{"formula": "Cs3TeO4Cl", "sg": "P-43m", "xc": "r2SCAN+rVV10 shifted to the HSE06 gap", "direct optical absorption onset E_onset at 10 μm⁻¹ [eV]": 5.65, "optical absorption coefficient for vertical transitions at a wavelength of 589 nm [per μm]": 0.00, "ideal solar cell efficiency η (thickness L = 0.5 μm, direct absorption) [%]": 0.0}
{"formula": "cubic Ba2BiTaO6", "sg": "Fm-3m", "xc": "r2SCAN shifted to the HSE06 gap + spin-orbit coupling", "direct optical absorption onset E_onset at 10 μm⁻¹ [eV]": 3.61, "optical absorption coefficient for vertical transitions at a wavelength of 589 nm [per μm]": 0.00, "ideal solar cell efficiency η (thickness L = 0.5 μm, direct absorption) [%]": 4.0}
{"formula": "LiAc2FeO6", "sg": "Fm-3m", "xc": "r2SCAN+U shifted to the HSE06 gap", "direct optical absorption onset E_onset at 10 μm⁻¹ [eV]": 3.23, "optical absorption coefficient for vertical transitions at a wavelength of 589 nm [per μm]": 0.00, "ideal solar cell efficiency η (thickness L = 0.5 μm, direct absorption) [%]": 4.4}
{"formula": "C28H30N4O2S2", "sg": "P-1", "xc": "r2SCAN+rVV10 shifted to the HSE06 gap", "direct optical absorption onset E_onset at 10 μm⁻¹ [eV]": 1.68, "ideal solar cell efficiency η (thickness L = 0.5 μm, direct absorption) [%]": 16.5}
{"formula": "ordered Mg0.75Zn0.25Te", "sg": "P-43m", "xc": "r2SCAN+rVV10 shifted to the HSE06 gap", "direct optical absorption onset E_onset at 10 μm⁻¹ [eV]": 3.65, "optical absorption coefficient for vertical transitions at a wavelength of 589 nm [per μm]": 0.00, "ideal solar cell efficiency η (thickness L = 0.5 μm, direct absorption) [%]": 6.1}
{"formula": "LiRaH3", "sg": "Pm-3m", "xc": "r2SCAN shifted to the HSE06 gap", "direct optical absorption onset E_onset at 10 μm⁻¹ [eV]": 4.62, "optical absorption coefficient for vertical transitions at a wavelength of 589 nm [per μm]": 0.00, "ideal solar cell efficiency η (thickness L = 0.5 μm, direct absorption) [%]": 0.0}
{"formula": "Cs2PdAt2Cl4", "sg": "I4/mmm", "xc": "r2SCAN+rVV10 shifted to the HSE06 gap", "direct optical absorption onset E_onset at 10 μm⁻¹ [eV]": 1.90, "ideal solar cell efficiency η (thickness L = 0.5 μm, direct absorption) [%]": 23.0}
{"formula": "Ca2N2I", "sg": "C2/c", "xc": "r2SCAN shifted to the HSE06 gap", "direct optical absorption onset E_onset at 10 μm⁻¹ [eV]": 1.40, "ideal solar cell efficiency η (thickness L = 0.5 μm, direct absorption) [%]": 26.2}
{"formula": "Be3Mn4Ge3O12S", "sg": "P-43n", "xc": "r2SCAN+U shifted to the HSE06 gap", "direct optical absorption onset E_onset at 10 μm⁻¹ [eV]": 5.78, "optical absorption coefficient for vertical transitions at a wavelength of 589 nm [per μm]": 0.00, "ideal solar cell efficiency η (thickness L = 0.5 μm, direct absorption) [%]": 0.0}
{"formula": "K6CaCl8", "sg": "Fm-3m", "xc": "r2SCAN+rVV10 shifted to the HSE06 gap", "direct optical absorption onset E_onset at 10 μm⁻¹ [eV]": 7.41, "optical absorption coefficient for vertical transitions at a wavelength of 589 nm [per μm]": 0.00, "ideal solar cell efficiency η (thickness L = 0.5 μm, direct absorption) [%]": 0.0}
{"formula": "GdInF6", "sg": "Fm-3m", "xc": "r2SCAN shifted to the HSE06 gap", "direct optical absorption onset E_onset at 10 μm⁻¹ [eV]": 8.96, "optical absorption coefficient for vertical transitions at a wavelength of 589 nm [per μm]": 0.00, "ideal solar cell efficiency η (thickness L = 0.5 μm, direct absorption) [%]": 0.0}
{"formula": "Na4Ga3Ge3O12(BH4)", "sg": "P-43n", "xc": "r2SCAN shifted to the HSE06 gap", "direct optical absorption onset E_onset at 10 μm⁻¹ [eV]": 6.12, "optical absorption coefficient for vertical transitions at a wavelength of 589 nm [per μm]": 0.00, "ideal solar cell efficiency η (thickness L = 0.5 μm, direct absorption) [%]": 0.0}
{"formula": "SrMoO3", "sg": "C2/m", "xc": "r2SCAN+U shifted to the HSE06 gap", "direct optical absorption onset E_onset at 10 μm⁻¹ [eV]": 1.38, "ideal solar cell efficiency η (thickness L = 0.5 μm, direct absorption) [%]": 27.1}
{"formula": "La3Sb5O12", "sg": "I-43m", "xc": "r2SCAN shifted to the HSE06 gap", "direct optical absorption onset E_onset at 10 μm⁻¹ [eV]": 4.34, "optical absorption coefficient for vertical transitions at a wavelength of 589 nm [per μm]": 0.00, "ideal solar cell efficiency η (thickness L = 0.5 μm, direct absorption) [%]": 0.0}
{"formula": "Fr2LiCeCl6", "sg": "Fm-3m", "xc": "r2SCAN+U shifted to the HSE06 gap", "direct optical absorption onset E_onset at 10 μm⁻¹ [eV]": 7.82, "optical absorption coefficient for vertical transitions at a wavelength of 589 nm [per μm]": 0.00, "ideal solar cell efficiency η (thickness L = 0.5 μm, direct absorption) [%]": 0.0}
{"formula": "KBa4Sb3O12", "sg": "Im-3m", "xc": "r2SCAN shifted to the HSE06 gap", "direct optical absorption onset E_onset at 10 μm⁻¹ [eV]": 5.20, "optical absorption coefficient for vertical transitions at a wavelength of 589 nm [per μm]": 0.00, "ideal solar cell efficiency η (thickness L = 0.5 μm, direct absorption) [%]": 0.0}